* Sn-containing Si(001) at +3% strain in equilibrium with a reservoir of Cl at Δμ = −0.1 eV: DFT-r2SCAN surface energy 0.479 J/m², clearing potential -1.02 eV, distance to a phase boundary 0.90 eV, segregation energy -0.0849 eV